First-principles data

[DFT-HSE06] rhombohedral KLaSSe (11-20) in R3m, No. 160, 8.6 Å thick film: CBM depth below vacuum = 1.77 eV
[r2SCAN+D3(BJ)] monoclinic LiYI4 in P2/m, No. 10, ultrathin sheet, 2 ML: CBM depth below vacuum = 4.01 eV
[HISS] Hf3PtS8, V_Hf^× defect (site 1 of 2) in a sheet, 36-site supercell: CBM depth below vacuum = 6.76 eV
[DFT-r2SCAN] RbLiCdS2 in C2/m, (010) surface, 8.4 Å film: CBM depth below vacuum = 2.46 eV
[r2SCAN+D4] orthorhombic MgCd2SSe2 (100) in Cmc21, No. 36, 6.3 Å thick film: CBM depth below vacuum = 3.75 eV
[HSE06+D3(BJ)] In2TeSe in P-3m1, sheet, 1 layer (remark: doubtful): CBM depth below vacuum = 3.92 eV
[DFT-PBEsol] BaCaCdAsBi in Cmc21, (110) surface, 8.9 Å film: CBM depth below vacuum = 2.60 eV
[DFT (LDA)] trigonal CaRu2O6 (11-20) in P-31m, No. 162, 10.4 Å thick film: CBM depth below vacuum = 5.34 eV